First-principles data

At the r²SCAN level, Si₃Te₄ [C2/m, no. 12] shows a mean density of states in a window of roughly ±0.4 eV centred on E_F of 0.310 states/eV per atom.
At the r2SCAN+D3(BJ)-ATM level, Zr₄AsSeS₄ [Cm, no. 8] shows a mean density of states in a window of roughly ±0.4 eV centred on E_F of 0.411 states/eV per atom.
At the HSE06 level, a Ga atom occupying a Ge lattice site (site 7 of 7) in Ge₇Si₅C₂ [R3m, no. 160] (substituted fraction x = 1/21) shows a mean density of states in a window of roughly ±0.4 eV centred on E_F of 0.070 states/eV per atom.
At the optB88-vdW level, AuCu₇Sn₈ [P3̄m1, no. 164] shows a mean density of states in a window of roughly ±0.4 eV centred on E_F of 0.341 states/eV per atom.
At the PBEsol level, InBi [P4/nmm, no. 129] shows a mean density of states in a window of roughly ±0.4 eV centred on E_F of 0.353 states/eV per atom.
According to AM05, a neutral In vacancy (10-fold site) in Au₆AgIn₂Sb [Cm, no. 8] (supercell of 30 atoms) has a mean density of states in a window of roughly ±0.4 eV centred on E_F of 0.316 states/eV per atom.
At the WC level, SrAg₃Ga₂ [P6/mmm, no. 191] shows a mean density of states in a window of roughly ±0.4 eV centred on E_F of 0.448 states/eV per atom.
According to PBEsol+SOC, Mn substituting for Ir in NiAs-type IrSn [P63/mmc] (16.7% Mn) has a mean density of states in a window of roughly ±0.4 eV centred on E_F of 0.560 states/eV per atom, a cell spin magnetic moment of 3.555 Bohr magnetons, a largest local magnetic moment (spin contribution) of 3.443 Bohr magnetons and a highest atom-resolved orbital moment m_L in absolute value of 0.029 Bohr magnetons.
At the r²SCAN level, Ba₄CaSn₃O₁₂ [Im3̄m, no. 229] shows a mean density of states in a window of roughly ±0.4 eV centred on E_F of 0.732 states/eV per atom.
According to vdW-DF-cx, a Pb atom occupying an In lattice site (6-fold site) in Pd₂In₃ [P3̄m1, no. 164] (substituted fraction x = 1/18) has a mean density of states in a window of roughly ±0.4 eV centred on E_F of 0.299 states/eV per atom.
At the OFR2 level, B2 PdCu shows a mean density of states in a window of roughly ±0.4 eV centred on E_F of 1.136 states/eV per atom.
According to optB88-vdW, Ni₅Si₃ [P6₃/mcm, no. 193] has a mean density of states in a window of roughly ±0.4 eV centred on E_F of 0.369 states/eV per atom.
At the N12 level, an Y atom occupying a Pr lattice site in PrRu₂P₂ [I4/mmm, no. 139] (substituted fraction x = 1/5) shows a mean density of states in a window of roughly ±0.4 eV centred on E_F of 0.836 states/eV per atom, a spin polarisation near the Fermi level of 49.40 %, a cell spin magnetic moment of 8.796 Bohr magnetons and a largest local magnetic moment (spin contribution) of 2.041 Bohr magnetons.
According to N12, a neutral Ba vacancy (next to 3 Br, 1 Pd and 2 Pt) in Ba₄PtPdBr₂ [P2/m, no. 10] (supercell of 32 atoms) has a mean density of states in a window of roughly ±0.4 eV centred on E_F of 0.506 states/eV per atom.
According to LDA, a neutral C vacancy in HfZrCGe [P6̄m2, no. 187] (supercell of 32 atoms) has a mean density of states in a window of roughly ±0.4 eV centred on E_F of 0.448 states/eV per atom.
At the PBEsol level, neutral Co on the Si site in YCo₂Si₂ [I4/mmm, no. 139] (supercell of 25 atoms) shows a mean density of states in a window of roughly ±0.4 eV centred on E_F of 0.674 states/eV per atom.
According to BEEF-vdW, Y substituting for Zr in Zr4PtGa [I422] (1 in 16) has a mean density of states in a window of roughly ±0.4 eV centred on E_F of 1.148 states/eV per atom.
According to PBEsol, Ta₄RhGa [I422, no. 97] has a mean density of states in a window of roughly ±0.4 eV centred on E_F of 0.872 states/eV per atom.
According to r²SCAN, a Pb atom occupying a Ge lattice site (site 3 of 3) in Y₂Pt₃AlGe₄ [P4̄m2, no. 115] (substituted fraction x = 1/16) has a mean density of states in a window of roughly ±0.4 eV centred on E_F of 0.273 states/eV per atom.
At the LDA level, TiMoAlN [P3̄m1, no. 164] shows a mean density of states in a window of roughly ±0.4 eV centred on E_F of 0.615 states/eV per atom.
According to r²SCAN, Ba₃YFe₂O₉ [P3̄m1, no. 164] has a mean density of states in a window of roughly ±0.4 eV centred on E_F of 0.154 states/eV per atom and a largest local magnetic moment (spin contribution) of 2.980 Bohr magnetons.
According to MS1, Heusler MgNi₂In [Fm3̄m, no. 225] has a mean density of states in a window of roughly ±0.4 eV centred on E_F of 0.610 states/eV per atom.
At the HSE12s level, a neutral Ge-on-Ni antisite in Ni2HfGe2 [I4/mmm] (25-atom cell) shows a mean density of states in a window of roughly ±0.4 eV centred on E_F of 0.255 states/eV per atom.
At the r²SCAN level, neutral Sc on the Zn site in ScPdZn₄ [F4̄3m, no. 216] (supercell of 24 atoms) shows a mean density of states in a window of roughly ±0.4 eV centred on E_F of 0.594 states/eV per atom.
At the PBEsol level, Sc₆Au₅Ga [Cmmm, no. 65] shows a mean density of states in a window of roughly ±0.4 eV centred on E_F of 0.763 states/eV per atom, a G_Hill of 35.53 GPa, an E_Hill of 96.31 GPa, a Hill-averaged Poisson ratio of 0.355, a longitudinal sound velocity v_l (polycrystalline) of 4.034 km/s and a transverse sound velocity v_t of the polycrystalline aggregate of 1.912 km/s.
At the PBEsol level, a neutral Mn-on-Zn antisite (site 2 of 2) in MnAuZn2 [I-4m2] (32-atom cell) shows a mean density of states in a window of roughly ±0.4 eV centred on E_F of 0.473 states/eV per atom, a spin polarisation near the Fermi level of -31.28 %, a cell spin magnetic moment of 32.46 Bohr magnetons and a largest local magnetic moment (spin contribution) of 3.593 Bohr magnetons.
At the r²SCAN level, C substituting for B in HfB12 [Fm-3m] (8.33% C) shows a mean density of states in a window of roughly ±0.4 eV centred on E_F of 0.111 states/eV per atom.
According to SOGGA, neutral Rh on the In site (site 3 of 3) in Ca₂RhIn₈ [P4/mmm, no. 123] (supercell of 33 atoms) has a mean density of states in a window of roughly ±0.4 eV centred on E_F of 0.451 states/eV per atom.
According to optB88-vdW, a neutral Rh vacancy in MgRh₂PtB [P4/mmm, no. 123] (supercell of 30 atoms) has a mean density of states in a window of roughly ±0.4 eV centred on E_F of 0.630 states/eV per atom.
At the BEEF-vdW level, a neutral Al vacancy in Cr₆AlP [Pm3̄, no. 200] (supercell of 32 atoms) shows a mean density of states in a window of roughly ±0.4 eV centred on E_F of 0.737 states/eV per atom.
At the r2SCAN+D3(BJ) level, an In atom occupying a Ti lattice site in ZrTiTe₄ [P2/m, no. 10] (substituted fraction x = 1/4) shows a mean density of states in a window of roughly ±0.4 eV centred on E_F of 0.315 states/eV per atom.
According to OFR2, neutral vanadium on the Si site in VSi₂ [I4/mmm, no. 139] (supercell of 27 atoms) has a mean density of states in a window of roughly ±0.4 eV centred on E_F of 0.479 states/eV per atom.